We ran r²SCAN+rVV10 on a surface In atom (bonded to 4 O, and to 2 F of the adsorbate; 1.1 Å below the adsorbate-free surface's top heavy atom; one of 2 alike) beside reacted MoF6 (split into F5MoO (with O from the slab, on In) and F (on In)) on fluorinated (111)-oriented bixbyite In2O3 surface with 3.4 μ-F per nm² (adsorbed at an areal density of 0.56/nm²) (remark: other products may be lower) and found that its shortest bond length In-O is 2.11 Å, its longest bond length In-O is 2.33 Å, its shortest bond length In-F (to the adsorbate) is 2.12 Å and its longest bond length In-F (to the adsorbate) is 2.30 Å.